{"compound": "langasite-type CNGS", "method": "DFT (r2SCAN)", "volume [Å³/atom]": 12.3}
{"compound": "BrPrRh", "space_group": "P-3m1", "method": "r²SCAN+rVV10", "volumetric mass density [g/cm3]": 6.43, "decomposition energy ΔE_d (compound minus competing phases) [meV/atom]": 17, "electronic DOS g(E_F) [per eV per atom]": 0.11}
{"compound": "CaSTeZn", "space_group": "R3m", "method": "r²SCAN+rVV10", "volumetric mass density [g/cm3]": 3.69, "decomposition energy ΔE_d (compound minus competing phases) [meV/atom]": 211, "crystal binding energy relative to isolated atoms [eV atom⁻¹]": 3.67}
{"compound": "Ni5Rh6", "space_group": "P-1", "method": "r²SCAN+rVV10", "enthalpy of formation [eV atom⁻¹]": 0.04}
{"compound": "Ge4Se9", "space_group": "Pca21", "system": "(001) surface", "method": "r²SCAN+rVV10", "surface energy γ [J m-2]": 0.11}
{"compound": "Pt2Si2Y", "space_group": "P4/nmm", "method": "DFT (r2SCAN)", "magnetic moment [μB/atom]": 0.00}
{"compound": "Rb2Ti2Se5", "space_group": "C2/m", "method": "r²SCAN+rVV10", "volumetric mass density [g/cm3]": 3.89, "decomposition energy ΔE_d (compound minus competing phases) [meV/atom]": 100, "crystal binding energy relative to isolated atoms [eV atom⁻¹]": 4.09}
{"compound": "Sr3AlSb3", "space_group": "Cmce", "method": "a fit to the RPA's screening (on r²SCAN's bands)", "inverse screening length [Å⁻¹]": 1.13}
{"compound": "Be8Cd15HgO24", "space_group": "P1", "method": "r²SCANh", "enthalpy of formation [eV atom⁻¹]": -1.71}
{"compound": "Ba2HgO3", "space_group": "R-3m", "method": "hybrid DFT (HSE06)", "volume [Å³/atom]": 22.7}
{"compound": "AsHgLiO4", "space_group": "Cmcm", "system": "(001) facet", "method": "DFT (r2SCAN)", "ionization potential (IP) [eV]": 6.83}
{"compound": "MoSeTe", "space_group": "Pnma", "method": "r²SCAN+D4", "enthalpy of formation [eV atom⁻¹]": -0.52}
{"compound": "InN3Ti4", "space_group": "P6_3/mmc", "system": "(0001) facet, slab: large", "method": "DFT (r2SCAN)", "r2SCAN-calculated fluorine adsorption energy ΔE_F [eV]": -1.733}
{"compound": "Heusler Au2InZr", "space_group": "Fm-3m", "system": "neutral vacant zirconium site (VZr), Zr-rich", "method": "DFT-PBEsol", "formation energy [eV]": 1.57}
{"compound": "α-zinc pyrovanadate", "system": "vanadium-site titanium (Ti_V)", "method": "the study of a defect (r²SCAN, against HSE06's band edges, with one trapped carrier's self-interaction removed)", "defect formation energy at mid-gap under the most favorable growth conditions [eV]": 1.35}
{"compound": "Al4Co", "space_group": "Cmmm", "system": "boron interstitial defect (B_i)", "method": "DFT (r2SCAN)", "E_b of one added B atom [eV]": -1.41, "relaxation volume of one B interstitial [Å3]": 0.6, "total magnetic moment of the cell with one extra B atom relative to the pristine cell [Bohr magnetons]": 0.00}
{"compound": "AsSb3Te3", "space_group": "R-3m", "method": "r²SCAN+rVV10", "volume [Å³/atom]": 30.6}
{"compound": "Fe5Si", "space_group": "P-3m1", "method": "r²SCAN+rVV10", "enthalpy of formation [eV atom⁻¹]": -0.17}
{"compound": "CaF6GaLi", "space_group": "P-31c", "method": "r²SCAN+rVV10", "bulk modulus B_0 [GPa]": 74}
{"compound": "Cs2ThTe3", "space_group": "C2/m", "method": "r²SCAN+rVV10", "crystal elongation from the Wulff construction": 1, "ECS flatness": 1.054, "Wulff area fraction of the main facet family [%]": 41, "Wulff-shape surface energy Σγ_hkl A_hkl/ΣA_hkl [J m-2]": 0.34, "formation energy of a 5 nm nanoparticle [eV atom⁻¹]": -1.339, "equilibrium crystal shape (ECS) sphericity Ψ": 0.90}
{"compound": "AlSi2Zr2", "space_group": "Immm", "method": "DFT (r2SCAN)", "enthalpy of formation [eV atom⁻¹]": -0.79}
{"compound": "Au2Ca5", "space_group": "C2/c", "system": "(312) facet", "method": "DFT (r2SCAN)", "surface energy γ [J m-2]": 0.62}
{"compound": "Gd2S3-type yttrium oxide", "system": "fluorine interstitial defect (F_i)", "method": "the study of a defect (r²SCAN, against HSE06's band edges, with one trapped carrier's self-interaction removed)", "defect formation energy at mid-gap under the most favorable growth conditions [eV]": 1.82, "F_i formation energy (E_F at midgap, elemental F reference) [eV]": -1.93}
{"compound": "Al31Li", "space_group": "Pm-3m", "system": "(111) facet", "method": "DFT (r2SCAN)", "surface energy γ [J m-2]": 0.92}
{"compound": "AsS6Sb3", "space_group": "Pmc2_1", "method": "hybrid DFT (HSE06)", "calculated E_g [eV]": 1.44}
{"compound": "cadmium diarsenide", "space_group": "I4_122", "method": "r²SCANh", "enthalpy of formation [eV atom⁻¹]": -0.16, "experiment": "formation enthalpy = -17.5 kJ/mol (tetragonal, 298 K)"}
{"compound": "Ga2GeO5", "space_group": "Pnnm", "method": "hybrid DFT (HSE06)", "calculated E_g [eV]": 4.51}
{"compound": "AuBa2Zn3", "space_group": "Fmmm", "system": "neutral vacant zinc site (VZn)", "method": "DFT (r2SCAN)", "ΔM_tot per vacancy [Bohr magnetons]": 0.00}
{"compound": "yttrium(III) selenide", "space_group": "R-3m", "method": "r²SCAN+D4", "modulus of rigidity [GPa]": 16, "tensile modulus [GPa]": 39}
{"compound": "NaTmTe2", "space_group": "R-3m", "method": "the free ion's multiplets", "300 K effective moment of the f-block ion in the free-ion limit [Bohr magnetons]": 7.6}
{"compound": "MoPt2", "space_group": "Immm", "system": "(110) facet", "method": "DFT (r2SCAN)", "electron work function [eV]": 5.24}
{"compound": "O9Ta3Y", "space_group": "P2_1/m", "method": "PBE0", "E_g^PBE0 [eV]": 5.68}